Simulation summary

hydroxylated α-cristobalite SiO2(101) (single silanols, 4.9 OH/nm²), band of the Mo-O stretch of O bonded to Mo and Si (mixed with the Si-O stretch of O bonded to Mo and Si; bend of OH bonded to Si; one mode per cell) at the reacting site after the step O-H* + MoCl5 → O-MoCl4* + HCl, cell area 1.6 nm² by rev-vdW-DF2 (remark: not checked against measurements; the product may have lower forms) -> surface-normal component of the infrared intensity per cell 490 km/mol